Simulation summary

GGA-PBEsol gives monoclinic indium niobate (+2% biaxial (001) strain at constant perpendicular cell length) a mean electron effective mass of 1.06 electron masses. r2SCAN+D3(BJ) predicts that NaLiTa2S4 [P-3m1] has a mean electron effective mass of 0.52 electron masses. PBEsol+SOC predicts that trigonal Lu2CN2O2 [P-3m1] has a mean electron effective mass of 0.62 electron masses. r²SCAN predicts that trigonal SrMg2Sb2O8 [P-3] has a mean electron effective mass of 0.48 electron masses. HSE06+D3 predicts that monoclinic C6H10F6N2Si [P2/c] has a mean electron effective mass of 2.43 electron masses. GGA-PBEsol gives half-Heusler TiPtGe [F-43m] (shear strain of +2.4% between the [001] and [110] directions) (remark: doubtful) a mean electron effective mass of 0.54 electron masses. GGA-PBEsol gives triclinic ordered Ag2Cd0.5Hg0.5SnS2Se2 [P1] (at 3 gigapascals) a mean electron effective mass of 0.14 electron masses. When TlS (I4/mcm) is measured, the electron mass is 0.07 m_e (tetragonal). GGA-PBEsol predicts that tetragonal TlS [I4/mcm] (remark: doubtful: the gap is so narrow that the bands may be inverted) has a mean electron effective mass of 0.27 electron masses. GGA-PBEsol predicts that trigonal ordered Ga0.75Al0.25N [P3m1] (uniaxial [0001] strain of -1.6%) has a mean electron effective mass of 0.21 electron masses. r²SCAN gives monoclinic C2N4O4S3 [C2/c] a mean electron effective mass of 3.36 electron masses. SCAN gives GaBN2 [P3m1] (+1% biaxial strain in the (0001) plane) a mean electron effective mass of 0.33 electron masses. HSE gives monoclinic CaNa2I4 [C2/m] (remark: doubtful) a mean electron effective mass of 0.69 electron masses. BEEF-vdW gives CSe2 [Pbcn] (remark: doubtful) a mean electron effective mass of 1.68 electron masses. GGA-PBEsol gives monoclinic ordered Cd0.2Zn0.8Se0.2Te0.8 [Cm] (shear strain of +1.2% between the [0001] and [1-100] directions) (remark: doubtful: it relaxed to a cell whose proportions differ from the given one's by over 8%) a mean electron effective mass of 0.08 electron masses. HSE gives triclinic MnC18N5H16O4 [P-1] (uniaxial [001] strain of +3%) a mean electron effective mass of 2.56 electron masses. DFT-LDA gives monoclinic C8H18N2Te4 [C2/m] a mean electron effective mass of 1.20 electron masses. r2SCAN+rVV10 predicts that hexagonal CdSnSSe [P63mc] (remark: doubtful) has a mean electron effective mass of 0.77 electron masses. r²SCAN gives CdP2 [Pna21] (-1% biaxial strain in the (100) plane) a mean electron effective mass of 0.50 electron masses. GFN1-xTB (tight binding) gives W3MoS8 [Imm2] (remark: doubtful: it relaxed to a cell whose proportions differ from the given one's by over 8%) a mean electron effective mass of 0.82 electron masses. HLE16 predicts that HRhS2 [Pmn21] has a mean electron effective mass of 0.30 electron masses. r²SCAN gives MgGeO3 [R3] (-3.6% biaxial strain in the (0001) plane) a mean electron effective mass of 0.36 electron masses. r²SCAN predicts that rhombohedral Cs3Rb2CuBiSb [R3m] (at 6 gigapascals) has a mean electron effective mass of 0.43 electron masses. GGA-PBEsol gives rhombohedral Tl4MnSnF12 [R-3m] (remark: doubtful) a mean electron effective mass of 7.89 electron masses. non-SCC DFTB+LJ (tight binding) gives C18H12F4 [P-1] (+2% uniaxial strain along [010], other dimensions held) (remark: doubtful) a mean electron effective mass of 5.06 electron masses. N12 gives monoclinic C6H7N3O3 [P21/c] (+1.6% biaxial strain parallel to (001)) (remark: doubtful) a mean electron effective mass of 5.75 electron masses. In experiments on SiC (α, P63mc) at ambient pressure, the electron mass is 0.6 m_e (averaged effective mass). revTPSS gives 21R-silicon carbide (at 6 gigapascals) a mean electron effective mass of 0.48 electron masses. r²SCAN predicts that monoclinic Pb5MgSe6 [C2/m] (remark: doubtful) has a mean electron effective mass of 0.20 electron masses. rVV10 predicts that C14H18Au2Cl4N2 [C2/m] (+0.75% biaxial strain in the (001) plane) (remark: doubtful) has a mean electron effective mass of 1.25 electron masses. WC predicts that monoclinic La2YIn3S6 [C2/m] (+1.5% biaxial strain parallel to (010)) has a mean electron effective mass of 0.83 electron masses. HSE06+D3(BJ) gives triclinic bismuth diselenide [P-1] (at 3 gigapascals) a mean electron effective mass of 0.13 electron masses. TASK predicts that monoclinic ordered Mg0.2Cd0.8S0.6Te0.1Se0.3 [Pm] (at 6 gigapascals) has a mean electron effective mass of 0.22 electron masses. HSE gives chalcopyrite AgGaS2 [I-42d] (-0.8% biaxial strain in the (110) plane) a mean electron effective mass of 0.19 electron masses.